Simulation summary

gaseous GeF4(OMe2), name: (dimethyl ether)tetrafluorogermanium
functional: G0W0@ωB97X-D3(BJ)//ωB97X-D3(BJ)
electron binding energy of occupied level 13, numbered downward from the highest with degenerate levels taken together: 18.4 eV

gaseous B(iPr)3, name: triisopropylborane
functional: G0W0@ωB97X-D3(BJ)//ωB97X-D3(BJ)
electron binding energy of occupied level 13, numbered downward from the highest with degenerate levels taken together: 19.7 eV

gaseous V(SiMe3)Cl3, name: trichloro(trimethylsilyl)vanadium
functional: G0W0@ωB97X-D3(BJ)//ωB97X-D3(BJ)
remark: not checked against measurements
electron binding energy of occupied level 13, numbered downward from the highest with degenerate levels taken together: 14.2 eV
electron binding energy of occupied level 14, numbered downward from the highest with degenerate levels taken together: 14.8 eV
electron binding energy of occupied level 15, numbered downward from the highest with degenerate levels taken together: 15.0 eV
electron binding energy of occupied level 16, numbered downward from the highest with degenerate levels taken together: 16.0 eV
electron binding energy of occupied level 17, numbered downward from the highest with degenerate levels taken together: 22.4 eV
electron binding energy of occupied level 18, numbered downward from the highest with degenerate levels taken together: 23.3 eV

gaseous RhO(OH)2, name: dihydroxooxorhodium
functional: G0W0@ωB97X-D3(BJ)//ωB97X-D3(BJ)
remark: not checked against measurements
electron binding energy of occupied level 13, numbered downward from the highest with degenerate levels taken together: 17.5 eV
electron binding energy of occupied level 14, numbered downward from the highest with degenerate levels taken together: 29.0 eV
electron binding energy of occupied level 15, numbered downward from the highest with degenerate levels taken together: 30.1 eV
electron binding energy of occupied level 16, numbered downward from the highest with degenerate levels taken together: 31.0 eV

gaseous TaCl4(NEtMe), name: tetrachloro(ethylmethylamido)tantalum
functional: G0W0@ωB97X-D3(BJ)//ωB97X-D3(BJ)
remark: not checked against measurements
electron binding energy of occupied level 13, numbered downward from the highest with degenerate levels taken together: 16.0 eV
electron binding energy of occupied level 14, numbered downward from the highest with degenerate levels taken together: 16.9 eV
electron binding energy of occupied level 15, numbered downward from the highest with degenerate levels taken together: 17.3 eV
electron binding energy of occupied level 16, numbered downward from the highest with degenerate levels taken together: 20.4 eV
electron binding energy of occupied level 17, numbered downward from the highest with degenerate levels taken together: 22.7 eV
electron binding energy of occupied level 18, numbered downward from the highest with degenerate levels taken together: 24.3 eV

gaseous Et2S2, name: diethyl disulfide
functional: G0W0@ωB97X-D3(BJ)//ωB97X-D3(BJ)
remark: not checked against measurements
electron binding energy of occupied level 13, numbered downward from the highest with degenerate levels taken together: 20.3 eV
electron binding energy of occupied level 14, numbered downward from the highest with degenerate levels taken together: 21.4 eV
electron binding energy of occupied level 15, numbered downward from the highest with degenerate levels taken together: 23.2 eV
electron binding energy of occupied level 16, numbered downward from the highest with degenerate levels taken together: 24.9 eV
electron binding energy of occupied level 17, numbered downward from the highest with degenerate levels taken together: 25.6 eV

gaseous MoCl5, name: molybdenum pentachloride
functional: G0W0@ωB97X-D3(BJ)//ωB97X-D3(BJ)
remark: not checked against measurements
electron binding energy of occupied level 13, numbered downward from the highest with degenerate levels taken together: 24.8 eV
electron binding energy of occupied level 14, numbered downward from the highest with degenerate levels taken together: 25.5 eV
electron binding energy of occupied level 15, numbered downward from the highest with degenerate levels taken together: 26.2 eV

gaseous NiCl(OH), name: chloro(hydroxo)nickel
functional: G0W0@ωB97X-D3(BJ)//ωB97X-D3(BJ)
remark: not checked against measurements
electron binding energy of occupied level 13, numbered downward from the highest with degenerate levels taken together: 14.1 eV
electron binding energy of occupied level 14, numbered downward from the highest with degenerate levels taken together: 15.5 eV
electron binding energy of occupied level 15, numbered downward from the highest with degenerate levels taken together: 17.6 eV
electron binding energy of occupied level 16, numbered downward from the highest with degenerate levels taken together: 18.0 eV
electron binding energy of occupied level 17, numbered downward from the highest with degenerate levels taken together: 24.6 eV
electron binding energy of occupied level 18, numbered downward from the highest with degenerate levels taken together: 30.8 eV

gaseous IrClBr2, name: dibromochloroiridium
functional: G0W0@ωB97X-D3(BJ)//ωB97X-D3(BJ)
remark: not checked against measurements
electron binding energy of occupied level 13, numbered downward from the highest with degenerate levels taken together: 12.4 eV
electron binding energy of occupied level 14, numbered downward from the highest with degenerate levels taken together: 12.5 eV
electron binding energy of occupied level 15, numbered downward from the highest with degenerate levels taken together: 12.5 eV
electron binding energy of occupied level 16, numbered downward from the highest with degenerate levels taken together: 13.4 eV
electron binding energy of occupied level 17, numbered downward from the highest with degenerate levels taken together: 13.4 eV
electron binding energy of occupied level 18, numbered downward from the highest with degenerate levels taken together: 13.7 eV

gaseous Zn(EtCp), name: (ethylcyclopentadienyl)zinc
functional: G0W0@ωB97X-D3(BJ)//ωB97X-D3(BJ)
remark: not checked against measurements
electron binding energy of occupied level 13, numbered downward from the highest with degenerate levels taken together: 16.5 eV
electron binding energy of occupied level 14, numbered downward from the highest with degenerate levels taken together: 17.0 eV
electron binding energy of occupied level 15, numbered downward from the highest with degenerate levels taken together: 17.6 eV
electron binding energy of occupied level 16, numbered downward from the highest with degenerate levels taken together: 17.9 eV
electron binding energy of occupied level 17, numbered downward from the highest with degenerate levels taken together: 20.4 eV
electron binding energy of occupied level 18, numbered downward from the highest with degenerate levels taken together: 22.2 eV

gaseous WI5, name: tungsten pentaiodide
functional: G0W0@ωB97X-D3(BJ)//ωB97X-D3(BJ)
remark: not checked against measurements
electron binding energy of occupied level 13, numbered downward from the highest with degenerate levels taken together: 12.2 eV
electron binding energy of occupied level 14, numbered downward from the highest with degenerate levels taken together: 12.3 eV
electron binding energy of occupied level 15, numbered downward from the highest with degenerate levels taken together: 13.1 eV
electron binding energy of occupied level 16, numbered downward from the highest with degenerate levels taken together: 20.7 eV
electron binding energy of occupied level 17, numbered downward from the highest with degenerate levels taken together: 21.5 eV
electron binding energy of occupied level 18, numbered downward from the highest with degenerate levels taken together: 22.1 eV

gaseous WCl5(NEtMe), name: pentachloro(ethylmethylamido)tungsten
functional: G0W0@ωB97X-D3(BJ)//ωB97X-D3(BJ)
remark: not checked against measurements
electron binding energy of occupied level 13, numbered downward from the highest with degenerate levels taken together: 14.7 eV
electron binding energy of occupied level 14, numbered downward from the highest with degenerate levels taken together: 14.8 eV
electron binding energy of occupied level 15, numbered downward from the highest with degenerate levels taken together: 15.3 eV
electron binding energy of occupied level 16, numbered downward from the highest with degenerate levels taken together: 16.0 eV
electron binding energy of occupied level 17, numbered downward from the highest with degenerate levels taken together: 16.8 eV
electron binding energy of occupied level 18, numbered downward from the highest with degenerate levels taken together: 17.6 eV

gaseous Si(SiH3)F2, name: difluoro(silyl)silicon
functional: G0W0@ωB97X-D3(BJ)//ωB97X-D3(BJ)
remark: not checked against measurements
electron binding energy of occupied level 13, numbered downward from the highest with degenerate levels taken together: 37.4 eV

gaseous Co(MeCp)(C4H6), name: (butadiene)(methylcyclopentadienyl)cobalt
functional: G0W0@ωB97X-D3(BJ)//ωB97X-D3(BJ)
remark: not checked against measurements
electron binding energy of occupied level 13, numbered downward from the highest with degenerate levels taken together: 13.8 eV
electron binding energy of occupied level 14, numbered downward from the highest with degenerate levels taken together: 14.7 eV
electron binding energy of occupied level 15, numbered downward from the highest with degenerate levels taken together: 16.5 eV
electron binding energy of occupied level 16, numbered downward from the highest with degenerate levels taken together: 16.8 eV
electron binding energy of occupied level 17, numbered downward from the highest with degenerate levels taken together: 17.5 eV
electron binding energy of occupied level 18, numbered downward from the highest with degenerate levels taken together: 18.0 eV

gaseous AsCl2(OiPr), name: dichloro(isopropoxy)arsine
functional: G0W0@ωB97X-D3(BJ)//ωB97X-D3(BJ)
electron binding energy of occupied level 13, numbered downward from the highest with degenerate levels taken together: 15.8 eV
electron binding energy of occupied level 14, numbered downward from the highest with degenerate levels taken together: 16.7 eV
electron binding energy of occupied level 15, numbered downward from the highest with degenerate levels taken together: 19.1 eV

gaseous TaCl3(OMe), name: trichloro(methoxo)tantalum
functional: G0W0@ωB97X-D3(BJ)//ωB97X-D3(BJ)
remark: not checked against measurements
electron binding energy of occupied level 13, numbered downward from the highest with degenerate levels taken together: 16.6 eV
electron binding energy of occupied level 14, numbered downward from the highest with degenerate levels taken together: 17.0 eV
electron binding energy of occupied level 15, numbered downward from the highest with degenerate levels taken together: 23.2 eV
electron binding energy of occupied level 16, numbered downward from the highest with degenerate levels taken together: 24.6 eV
electron binding energy of occupied level 17, numbered downward from the highest with degenerate levels taken together: 31.6 eV

gaseous Ti(vinyl)4, name: tetravinyltitanium
functional: G0W0@ωB97X-D3(BJ)//ωB97X-D3(BJ)
remark: not checked against measurements
electron binding energy of occupied level 13, numbered downward from the highest with degenerate levels taken together: 24.0 eV

gaseous B(CH2SiMe3)Cl2, name: dichloro(trimethylsilylmethyl)borane
functional: G0W0@ωB97X-D3(BJ)//ωB97X-D3(BJ)
remark: not checked against measurements
electron binding energy of occupied level 13, numbered downward from the highest with degenerate levels taken together: 22.2 eV
electron binding energy of occupied level 14, numbered downward from the highest with degenerate levels taken together: 23.4 eV
electron binding energy of occupied level 15, numbered downward from the highest with degenerate levels taken together: 25.1 eV
electron binding energy of occupied level 16, numbered downward from the highest with degenerate levels taken together: 26.1 eV

gaseous CoCl(OH), name: chloro(hydroxo)cobalt
functional: G0W0@ωB97X-D3(BJ)//ωB97X-D3(BJ)
remark: not checked against measurements
electron binding energy of occupied level 13, numbered downward from the highest with degenerate levels taken together: 14.1 eV
electron binding energy of occupied level 14, numbered downward from the highest with degenerate levels taken together: 15.1 eV
electron binding energy of occupied level 15, numbered downward from the highest with degenerate levels taken together: 15.4 eV
electron binding energy of occupied level 16, numbered downward from the highest with degenerate levels taken together: 17.4 eV
electron binding energy of occupied level 17, numbered downward from the highest with degenerate levels taken together: 17.8 eV
electron binding energy of occupied level 18, numbered downward from the highest with degenerate levels taken together: 24.5 eV

gaseous CoI(CO)2, name: dicarbonyliodocobalt
functional: G0W0@ωB97X-D3(BJ)//ωB97X-D3(BJ)
remark: not checked against measurements
electron binding energy of occupied level 13, numbered downward from the highest with degenerate levels taken together: 15.8 eV
electron binding energy of occupied level 14, numbered downward from the highest with degenerate levels taken together: 16.2 eV
electron binding energy of occupied level 15, numbered downward from the highest with degenerate levels taken together: 17.2 eV
electron binding energy of occupied level 16, numbered downward from the highest with degenerate levels taken together: 17.3 eV
electron binding energy of occupied level 17, numbered downward from the highest with degenerate levels taken together: 20.0 eV
electron binding energy of occupied level 18, numbered downward from the highest with degenerate levels taken together: 20.2 eV

gaseous CoCl3, name: cobalt trichloride
functional: G0W0@ωB97X-D3(BJ)//ωB97X-D3(BJ)
remark: not checked against measurements
electron binding energy of occupied level 13, numbered downward from the highest with degenerate levels taken together: 16.0 eV
electron binding energy of occupied level 14, numbered downward from the highest with degenerate levels taken together: 16.5 eV
electron binding energy of occupied level 15, numbered downward from the highest with degenerate levels taken together: 16.9 eV
electron binding energy of occupied level 16, numbered downward from the highest with degenerate levels taken together: 25.1 eV
electron binding energy of occupied level 17, numbered downward from the highest with degenerate levels taken together: 25.5 eV
electron binding energy of occupied level 18, numbered downward from the highest with degenerate levels taken together: 25.8 eV